First-principles data

MS2 run on orthorhombic BaCl2 (space group Pnma), Te substituting for Cl (12-fold site), 12.5% Te finished: net spin moment of the cell = 1 μB, largest spin moment on one atom = 0.450 μB